Simulation summary

orthorhombic Cd3Te2Se (Cmc21) was studied in r²SCAN, where its highest Γ-point phonon frequency of the simulation cell equals 176.6 1/cm and its CdSe–CdTe mixing energy (P63mc endmembers as reference) equals 5.747 meV/atom.

Within PET-OMat-S (machine-learned potential), orthorhombic CSi3 (Pmmn) is found to have a highest Γ-point phonon frequency of the simulation cell of 778.0 1/cm.

Within MACE-MPA-0 (machine-learned potential), Cs6OTeS (P3m1) is found to have a highest Γ-point phonon frequency of the simulation cell of 217.8 1/cm.

Within r2SCAN+D3(BJ), monoclinic disilver sulfide (C2/m) is found to have a highest Γ-point phonon frequency of the simulation cell of 269.5 1/cm.

tetragonal CuAgHgSnSe4 (I-4) was studied in r²SCAN, where its highest Γ-point phonon frequency of the simulation cell equals 224.0 1/cm and its Cu2HgSnSe4–Ag2HgSnSe4 mixing energy (I-42m endmembers as reference) equals -2.237 meV/atom.

Within PBE0-1/3, rhombohedral lutetium oxide fluoride (R-3m) is found to have a highest Γ-point phonon frequency of the simulation cell of 593.6 1/cm.

cubic FrCsKLaI6 (F-43m) was studied in SG4, where its highest Γ-point phonon frequency of the simulation cell equals 144.6 1/cm.

Sr2CuPdCl8 (Fmmm) was studied in DFT-LDA (remark: not the ground state; doubtful), where its highest Γ-point phonon frequency of the simulation cell equals 344.3 1/cm.

K2GaCl5 (I4mm) was studied in GGA-PBEsol, where its highest Γ-point phonon frequency of the simulation cell equals 358.9 1/cm.

fergusonite lutetium orthoniobate (C2/c) was studied in HSE, where its highest Γ-point phonon frequency of the simulation cell equals 832.4 1/cm.

Within GGA-PBEsol, Cs2Ag2Si3C (Pmm2) is found to have a highest Γ-point phonon frequency of the simulation cell of 1190 1/cm.

Within GGA-PBEsol, rhombohedral NaLiNb2O6 (R3) is found to have a highest Γ-point phonon frequency of the simulation cell of 781.2 1/cm and a LiNbO3–NaNbO3 mixing energy (R-3 endmembers as reference) of 8.952 meV/atom.

Within r²SCAN, rhombohedral LiAgBiAsO6 (R3) is found to have a highest Γ-point phonon frequency of the simulation cell of 654.6 1/cm.

In2SiGeS6 (Cm) was studied in DFT-LDA, where its highest Γ-point phonon frequency of the simulation cell equals 554.0 1/cm and its InGeS3–InSiS3 mixing energy (C2/m endmembers as reference) equals 2.137 meV/atom.

Within HSE03, orthorhombic SrLuCuS3 (Cmcm) is found to have a highest Γ-point phonon frequency of the simulation cell of 300.0 1/cm.

Within HISS, B3 zinc monoxide is found to have a highest Γ-point phonon frequency of the simulation cell of 586.1 1/cm.

triclinic Zr4Ta (P-1) was studied in PET-OMat-S (machine-learned potential), where its highest Γ-point phonon frequency of the simulation cell equals 153.9 1/cm.

Within r²SCAN, monoclinic Lu3BiO3 (C2/m) is found to have a highest Γ-point phonon frequency of the simulation cell of 552.2 1/cm.

Within rVV10, monoclinic Sr4Te2BrCl3 (Cm) is found to have a highest Γ-point phonon frequency of the simulation cell of 183.8 1/cm and a Sr2TeBr2–Sr2TeCl2 mixing energy (P-3m1 endmembers as reference) of 5.480 meV/atom.

Within r²SCAN, MgIn2O4 (P21/m) is found to have a highest Γ-point phonon frequency of the simulation cell of 688.1 1/cm.

Within r²SCAN, ilmenite-type NaNbO3 (R-3) is found to have a highest Γ-point phonon frequency of the simulation cell of 794.8 1/cm.

orthorhombic Ba4Pd4TeSe3 (Imm2) was studied in r²SCAN, where its highest Γ-point phonon frequency of the simulation cell equals 168.9 1/cm and its BaPdTe–BaPdSe mixing energy (P63/mmc endmembers as reference) equals 7.585 meV/atom.

monoclinic Hf3Te2SeH3I3 (Cm) was studied in HSE06+D3, where its highest Γ-point phonon frequency of the simulation cell equals 1071 1/cm and its HfTeHI–HfSeHI mixing energy (R3m endmembers as reference) equals 1.047 meV/atom.

Within rigid-ion Morse (force field), post-perovskite MgGeO3 (Cmcm) is found to have a highest Γ-point phonon frequency of the simulation cell of 848.1 1/cm.

Within r²SCAN, orthorhombic Sr2PdO3 (Immm) is found to have a highest Γ-point phonon frequency of the simulation cell of 731.5 1/cm.

Within HSE, AgAlSeS (I212121) is found to have a highest Γ-point phonon frequency of the simulation cell of 429.9 1/cm and an AgAlSe2–AgAlS2 mixing energy (I-42d endmembers as reference) of 5.573 meV/atom.

triclinic Al2GaSbAs2 (P1) was studied in HSE, where its highest Γ-point phonon frequency of the simulation cell equals 356.8 1/cm and its Al2GaSb3–Al2GaAs3 mixing energy (R3 endmembers as reference) equals 19.10 meV/atom.

Cd3Pt2Au (P4/mmm) was studied in PET-OMat-S (machine-learned potential), where its highest Γ-point phonon frequency of the simulation cell equals 163.4 1/cm.

Within r2SCAN+D3(BJ), SrH2SeS (P3m1) is found to have a highest Γ-point phonon frequency of the simulation cell of 2670 1/cm and a SrH2S2–SrH2Se2 mixing energy (P-3m1 endmembers as reference) of 1.169 meV/atom.

Within HSE, monoclinic LiScSSe (Cc) is found to have a highest Γ-point phonon frequency of the simulation cell of 352.8 1/cm.

orthorhombic In4S4TeSe (Imm2) was studied in r²SCAN, where its highest Γ-point phonon frequency of the simulation cell equals 345.6 1/cm and its In2S2Te–In2S2Se mixing energy (I41md endmembers as reference) equals 0.868 meV/atom.

orthorhombic aluminium(II) oxide (Immm) was studied in GGA-PBEsol, where its highest Γ-point phonon frequency of the simulation cell equals 697.0 1/cm.